Computed values

a (110)-oriented Cd1 Na2 Pb1 surface (F-43m) (thickness t = 8.0 Å) was studied in LDA, where its density of states within about 0.2 eV of the Fermi energy equals 0.499 states/eV per atom.
GeSi3C3Sn (P3m1) was studied in revPBE, where its density of states within about 0.2 eV of the Fermi energy equals 0.133 states/eV per atom.